Q: What does PET-MAD-S 1.6+D3(BJ) (machine-learned potential) give for Ga3In5S2Se4Te2 (Pm, no. 6)?
A: The formation energy is -0.62 eV per atom.

Task: estimate the r2SCAN+rVV10 result for the neutral point defect Se_Pt in a sheet of MnPt2Se6 (27-site supercell).
Answer: ionization energy 5.69 eV

Task: estimate the r²SCAN result for the neutral point defect Vac_Ba (site 3 of 3) in Ba3MgNbO9Ta (P3m1, no. 156) (30-site supercell).
Answer: mean radial displacement of the defect's first coordination shell (positive outward) 0.026 Å and maximum host-atom displacement 0.109 Å

Task: estimate the MACE-MPA-0+D3(BJ) (machine-learned potential) result for the point defect Lu_Nb in InNbO4 (P2/c, no. 13) (1-in-4 replacement).
Answer: substitution energy 1.48 eV

Task: estimate the GGA-PBEsol result for the (11-20) face of NSnTi2 (R3m, no. 160) (6.1 Å thin film).
Answer: work function 3.71 eV

Q: What does r²SCAN give for the (110) surface of LaScGa2 (Fm-3m) (10.0 Å film)?
A: The surface formation energy is 0.99 J m-2.

Q: What does r2SCAN+rVV10 give for the neutral point defect Vac_Te (next to 1 Cd, 1 Hg and 2 Zn) in CdHgTe4Zn2 (Amm2, no. 38) (32-site supercell)?
A: The calculated largest E_g near the Fermi energy is 1.297 eV and the calculated HOMO-LUMO gap is 1.297 eV.

Q: What does DFT-LDA give for the neutral point defect Al_Sr in Al4NiPt3Sr2 (P-4m2, no. 115) (30-atom host supercell, chemical potentials taken from the elemental phases) (remark: doubtful: it includes the strain energy of another functional's geometry)?
A: The ΔE_f is 2.57 eV.

Q: What does SevenNet-0 (machine-learned potential) give for the neutral point defect Cu_Al in Al2CuRh (Fm-3m, no. 225) (32-atom host supercell, chemical potentials taken from the elemental phases)?
A: The ΔE_f is 0.52 eV.

Q: What does r²SCAN give for Zr3C2N (P-3m1)?
A: The volume per atom is 12.8 Å³ per atom.

Q: What does r2SCAN+D3(BJ) give for the point defect Ba_K (next to 4 F and 2 H) in FHK2 (P4/mmm, no. 123) (1-in-16 replacement) (remark: doubtful)?
A: The total spin magnetic moment of the cell is 0.997 μB.

Q: What does HSE give for In3N8Sc5 (Amm2, no. 38)?
A: The calculated largest E_g near the Fermi energy is 2.238 eV and the calculated HOMO-LUMO gap is 2.238 eV.